First-principles data

Within ωB97M-V/C-PCM//B3LYP-D4, the aqueous oxidation of the SiHF-Si back bond at an edge site of an H-capped Si10 cluster modelling silicon (100), by H2O2 with HCl (1 mol dm⁻³ preassociated etchant, 3 further water molecules treated explicitly, oxidation in one elementary step) (remark: this method missed its lab check) is found to have a Gibbs energy of activation at 25 °C taken as the largest increase from the reactants or any preceding minimum of 94.9 kJ mol⁻¹ and a lg(k/s⁻¹) per bond from Eyring theory at 25 °C and c(preassociated etchant) = 1 mol/L of -3.8. aqueous-phase [CuF4(H2O)2]− (octahedral triplet, two unpaired electrons) was studied in B3LYP-D4/C-PCM with no outer waters, where its shortest Cu–F bond length equals 1.889 Å, its greatest distance from Cu to a bonded F atom equals 1.907 Å and its Cu–O distance to the aqua ligand equals 2.094 Å. As on Si's site next to Ga on Si's site in 4H-SiC (P63mc) (4H polytype, charge 0, on the Si site with 4 C at 1.88 to 1.89 Å and the Si site with 4 C at 1.89 to 1.90 Å, atom: Ga with 4 C at 1.99 to 2.01 Å, part of the defect) was studied in PBEsol ΔSCF on r2SCAN geometries (remark: such values missed their lab check, which had only other elements), where its Ga 2p core-level binding energy shift relative to substitutional Ga on the Si site in charge state -1 equals 0.43 eV. Within r2SCAN+rVV10 with HSE06 band edges, an iron interstitial defect in trigonal tellurium (at the chemical-potential limit giving the lowest formation energy, Δμ(Fe) = -0.3 eV (elemental reference)) (remark: an unsure finite-size correction; a lower state may be missing; not checked against measurements) is found to have a formation energy (charge +2, Fermi level at VBM) of 0.99 eV, a formation energy (charge +1, Fermi level at VBM) of 1.07 eV, a formation energy (charge 0, Fermi level at VBM) of 1.66 eV, a formation energy (charge -1, Fermi level at VBM) of 2.29 eV, a formation energy (charge -2, Fermi level at VBM) of 3.56 eV and a midgap formation energy of 1.38 eV. W in the Σ17 (410)[001] symmetrical tilt grain boundary of fcc Cu (on Cu sites, solute coverage 1.26 atoms/nm²) was studied in PBEsol + Landauer transport (remark: the same calculation in r2SCAN missed its lab check on pure metals' clean boundaries; may not be converged), where its solute-induced increase in specific grain boundary resistance equals 0.283 fΩ m², its resistance-area product equals 0.411 fΩ m², its electron reflection coefficient R (mean) equals 31.9 % and its area-normalised Landauer conductance, G/A equals 0.7757 ×10¹⁵ S/m². Within HSE06 + one-dimensional multiphonon theory, the boron-carbon pair (B(Si)–C(N)) in β-silicon nitride (P6_3/m, hexagonal) (N site with 3 Si ligands, mean bond length 1.74 Å, net spin moment 1 μB when the charge is -1 and 0 μB when it is -2, metastable geometry at charge -1) (remark: the pair isn't bound at some charges; from an extrapolated curve; other routes probably dominate; such values missed their lab check badly, and real capture can be far faster) is found to have a hole capture cross section by direct multiphonon emission at room temperature for the defect in charge state -2 of 1.2e-21 cm², a hole capture cross section by direct multiphonon emission at 150 K for the defect in charge state -2 of 1.2e-21 cm², a hole capture cross section by direct multiphonon emission at 450 K for the defect in charge state -2 of 2.8e-21 cm², a direct multiphonon rate coefficient for hole capture at room temperature into the defect with initial charge q = -2 of 1.4e-14 cm³/s and a local Arrhenius activation energy of the cross-section for capturing a hole at charge -2, near 300 K of 0.03 eV. a Ge vacancy near the interface of GeO2 on Ge(001) (7.9 Å into the Ge from interface 1, at a site bonded to 4 Ge) was studied in HSE06 (remark: one site in one model; shallow levels aren't counted), where its ground-state charge state in the p-type limit (EF at the Ge VBM) equals 0.00 e and its stable charge state with the Fermi level at the conduction band minimum of Ge equals -2 e. Within r2SCAN, K on Si's site in Ni3Si (Pm-3m) (remark: not checked against measurements) is found to have a heat of solution of potassium (references: bulk K and bulk Si) of 6.89 eV. Within PBEsol on HSE06 geometries, Al on Zr's site next to W on Hf's site in HfZrO4 (Pc) (polar orthorhombic phase, Hf and Zr in alternate (001) planes, charge +2, spin 1/2, about C1 symmetry, nucleus: Zr with 7 O at 2.05 to 2.53 Å, 2.53 Å from the atom with the most spin) is found to have a ⁹¹Zr nuclear quadrupole coupling constant (NQCC) of -35.1 MHz and an atomic spin population (Voronoi partitioning) of -0.003 electrons. Within PBEsol, (Ba,W)-codoped Hf0.5Zr0.5O2 in the non-polar Pbcn phase, with Ba on 3.12% and W on 3.12% of cation sites (cell and ions relaxed to zero stress, single Hf15Zr15BaWO64 SQS cell) (remark: not checked against measurements) is found to have an energy relative to the polar o-phase (Pca2_1) of 44.4 meV per formula unit. SiMe3(NMe2) adsorbed on bare Ge(111), with adatoms and rest atoms (2×2) (intact molecule, surface coverage 0.60 nm^-2) was studied in r2SCAN+rVV10, where its surface deformation energy equals 0.08 eV, its E(adsorbate in adsorbed geometry) − E(relaxed free adsorbate) equals 0.14 eV, its interaction energy of adsorbate and substrate frozen in their adsorbed geometries equals -1.20 eV and its non-local van der Waals contribution to the adsorption energy equals -0.38 eV. Ti(NMe2)4 adsorbed on fluorinated bixbyite Y2O3(111), with 3.1 bridging F per nm² (coverage 0.52 per nm², intact) was studied in r2SCAN+rVV10, where its surface deformation energy equals 0.43 eV, its E(adsorbate in adsorbed geometry) − E(relaxed free adsorbate) equals 1.58 eV, its interaction energy of adsorbate and substrate frozen in their adsorbed geometries equals -4.07 eV and its non-local van der Waals contribution to the adsorption energy equals -0.95 eV. Cleavage fracture on (111) planes in GaP (gallium(III) phosphide) (F-43m, cubic) was studied in r2SCAN (remark: this method missed its lab check; may depend on the slab's thickness; leaves out plastic flow and lattice trapping), where its mode I Griffith fracture toughness equals 0.60 MPa m^0.5. An In atom (bonded to 4 O; to 5 O without the defect; 3.61 Å from the defect) at an O vacancy holding one H (charge -1; as H on metal; the missing O was bonded to 3 In; nearest metals In at 1.7 Å, In at 1.9 Å, In at 2.2 Å, In at 3.3 Å and In at 3.7 Å) in amorphous In2O3 was studied in r2SCAN (remark: not checked against measurements; a learned potential made the glass; the structure isn't a minimum in HSE06; it may ionize in a larger cell; metals trap two of the electrons, and in HSE06 such forms are almost never as stable as charge +1; without the cell's charged background, about 0.2 eV higher per unit of positive charge; with the core hole its sign may differ), where its In 1s binding energy shift in the initial-state approximation, relative to the In mean in the pristine film equals 0.38 eV and its defect-induced initial-state shift in the In 1s binding energy of the same atom equals 0.17 eV. the aqueous cleavage of the Si-Si bond of SiH2(SiH3)-SiH3 (a cluster model of silicon) by F⁻ (2 further explicit waters, etchant at 1 mol/L, associative path) was studied in B3LYP-D4/C-PCM (remark: this method missed its lab check; rough, as its top isn't a saddle), where its G(top) − G(bottom) at 25 °C for the two points that set the ωB97M-V barrier equals 107.8 kJ mol⁻¹. splitting of chemisorbed SiHBr3 into adsorbed SiHBr2 and a bromine adatom on Si-terminated Mo5Si3(110) was studied in r2SCAN+rVV10//rev-vdW-DF2 (remark: not checked against measurements), where its reaction energy with each species adsorbed separately equals -2.30 eV. Within transition-state theory on rev-vdW-DF2 with r2SCAN+rVV10's prefactor, a single In adatom on Si(100)-(2×1), with one Cl on each dimer atom (remark: the same calculation in r2SCAN+rVV10 missed its lab check on barriers) is found to have a hopping rate per path in the second easiest direction at 25 °C of 1.4e+06 s⁻¹, a hopping rate per path in the second easiest direction at 100 °C of 2e+07 s⁻¹, a hopping rate per path in the second easiest direction at 250 °C of 4.3e+08 s⁻¹ and a hopping rate per path in the second easiest direction at 400 °C of 2.4e+09 s⁻¹. An O atom (in OH; bonded to H, and to 3 Ag of the surface) of the adsorbed product of the step H2O → OH* + H* (H2O dissociates at a bond to H) on clean (111) surface of silver (adsorbate coverage of 0.87 per nm²) was studied in RPBE ΔSCF on r2SCAN+rVV10 geometries (remark: not checked against measurements; the product may have lower forms), where its work-function-corrected O 1s binding energy shift vs. O with 2 bonded H neighbours in H2O vapour (Φ of the adsorbate-free surface added) equals -5.49 eV. Within r2SCAN+rVV10, the reaction Si-H + H2 → Si-H + H2 of one molecule with one Si-H bond in hydrogenated amorphous silicon carbonitride (a-SiCN:H, 21 at.% H, Si46N32C26H28 cell) (at one 1.46 Å bond picked as typical, with the attacked Si bonded to 1 H and 3 N, and the leaving H to 1 Si, in the product) (remark: the glass is a bond-switching model) is found to have a net charge on the attacked Si by Bader partitioning of 2.98 e and a net atomic charge of the molecule's attacking H from Bader analysis of -0.67 e. Within HSE06 on r2SCAN+rVV10 geometries, Ca-substituted polar orthorhombic Hf0.5Zr0.5O2 with Ca on 6.25% of cation sites and 3.12% of the O sites vacant to compensate it ((001) film, -2% biaxial strain, Hf15Zr15Ca2O62 SQS cell, homogeneous polarization switching with polar and spacer layers interchanged) is found to have a calculated band gap (at the transition state) of 5.2 eV. Within r2SCAN+rVV10 + spin-orbit coupling, Ga-for-Mo substitution in a freestanding 2H-phase MoTe2 monolayer (remark: such values missed their lab check) is found to have a (+/0) donor level above the valence band of -0.10 eV, a (+/0) donor level below the conduction band of 1.14 eV, an ε(+1/0) − E_vac of -5.05 eV, a (0/-) acceptor level above the valence band of 0.57 eV, a (0/-) acceptor level below the conduction band of 0.46 eV and an ε(0/-1) − E_vac of -4.37 eV. Within DD-PBE0 on HSE06 geometries, the manganese-sulfur pair (Mn(Ga)–S(N)) in wurtzite gallium(III) nitride (P6_3mc, hexagonal) (charge +1, spin 2, about Cs symmetry, nucleus: Ga with 4 N at 1.93 to 1.96 Å, 3.28 Å from the atom with the most spin, mean of 2 alike) (remark: the isotropic part lacks core polarization) is found to have a ⁶⁹Ga isotropic hyperfine coupling of 18.0 MHz and a b(⁶⁹Ga) (axial hf term, A∥ = a + 2b) of 1.15 MHz. Within HSE06-D3(BJ)//r2SCAN+rVV10, the reaction O-Ti(NEtMe)3* + H2O → O-Ti(NEtMe)2(OH)* + HNEtMe (co-reactant's ligand exchange; following O-H* + Ti(NEtMe)4 → O-Ti(NEtMe)3* + HNEtMe; the grafted Ti is bonded to one O of the surface) on hydroxylated anatase TiO2(001) with 4.7 terminal OH/nm² (1.28 nm² surface cell) (remark: r2SCAN+rVV10 missed its lab check on barriers; a barrierless path may exist; a higher saddle may lie on the way; the saddle covers only a later part of the step; the saddle covers only part of the step; the starting surface has a lower form) is found to have a reverse activation energy from an intermediate of 0.19 eV. Within r2SCAN+rVV10, the reaction O-V(NMe2)3* → O-VH(NMe2)2* + MeN=CH2 (β-hydride elimination; following O-H* + V(NMe2)4 → O-V(NMe2)3* + HNMe2; the grafted V is bonded to one O of the surface) on hydroxylated (101) surface of α-cristobalite SiO2, 4.9 OH nm⁻², all single silanols (1.63 nm² surface cell) (remark: the reference surface isn't in its lowest form) is found to have a length of the newly formed V-H bond in the product of 1.66 Å. Within optB88-vdW//rev-vdW-DF2, the reaction CCHCHO* + O* → CCHCO* + OH* on the Pt(111) surface (remark: not checked against measurements) is found to have a reaction energy with each species adsorbed separately of -0.29 eV. Within RPBE, an ordered substitutional alloy with Au occupying 1/16 of the W sites in W (tungsten) (Im-3m, cubic) (charge-neutral W15Au cell with Pm-3m symmetry, uniaxial tensile loading along [100], all other stress components relaxed to zero) (remark: not checked against measurements; the functionals may not fail in the same way; earlier instabilities weren't tested) is found to have an ideal tensile strength (first maximum of the true stress) of 18.6 GPa, a nominal tensile strain at the stress maximum of 15 % and an ideal tensile strength change (σ_alloy − σ_host)/σ_host of -32.1 %. Sc solute at the Σ9 (114)[1-10] STGB in bcc Mo (on Mo sites, solute coverage 4.75 atoms/nm²) was studied in LAK + Landauer transport (remark: the same calculation in r2SCAN missed its lab check on pure metals' clean boundaries; may not be converged), where its solute-induced increase in specific grain boundary resistance equals 0.11 fΩ m², its resistance-area product equals 1.07 fΩ m², its electron reflection coefficient R (mean) equals 55.9 % and its area-normalised Landauer conductance, G/A equals 0.5228 ×10¹⁵ S/m². the reaction Rh(acac)(cod)* + O* → Rh(cyclo[CCH2CH2CHCHCH2CH2CH])(acac)* + OH* on Rh(100) (acac: acetylacetonate, cod: 1,5-cyclooctadiene) was studied in rev-vdW-DF2, where its transition-state C–H bond length for the bond being broken equals 1.35 Å, its H-O bond length in the transition state (forming bond) equals 1.41 Å, its imaginary frequency of the transition state (magnitude, rigid slab) equals 1263 1/cm, its transition-state net Bader charge of the adsorbate equals -1.01 e and its zero-point energy correction to the forward activation energy equals -0.13 eV. Within r2SCAN+rVV10, the etch step SOCl2(g) → Cl (on 1 Al) + SOCl (on 1 Al and 1 N), with the surface's Al-N formed, and Al-N parted (SOCl2 breaking its S-Cl bond) on bare (10-10)-oriented AlN substrate (0.93 nm² surface cell) (remark: a lower product lies off this path; crowded by its periodic images) is found to have a μ⊥(products adsorbed) − μ⊥(initial surface) per cell, positive toward the vacuum of -0.44 e Å. h-BN (monolayer, free-standing), defect: Nb_N was studied in r2SCAN+rVV10, where its thermodynamically stable charge state with the Fermi level at mid-gap equals 0.00 e. Within r2SCAN on HSE06 geometries, the carbon-carbon pair (C(O)–C(O)) in ferroelectric orthorhombic hafnia (charge +1, spin 1/2, on the O site with 4 Hf at a mean 2.18 Å and the O site with 4 Hf at a mean 2.18 Å, about C1 symmetry, nucleus: O with 3 Hf at 2.05 to 2.12 Å, 2.7 Å from the atom with the most spin) (remark: the electron may be partly the host's own) is found to have a ¹⁷O CQ of 1.32 MHz and an atomic spin population (Voronoi partitioning) of 0.029 electrons. Within r2SCAN-D4/SMD//B3LYP-D4, the aqueous cleavage of the Ge-Si bond of Ge(OH)3-SiH3 (a cluster model of SiGe) by acid hydrolysis with H3O⁺ (3 further explicit waters, etchant at 1 mol/L, dissociative path) (remark: this method missed its lab check; probably too high, as the hydronium must stay beside the bond; ωB97M-V's barriers for Ge and SiGe are far above those from measured etch rates) is found to have a Gibbs energy of activation at 25 °C taken as the largest increase from the reactants or any preceding minimum of 208.5 kJ mol⁻¹ and a log10 k (Eyring, per bond, k in s⁻¹, 25 °C, 1 M etchant) of -23.7.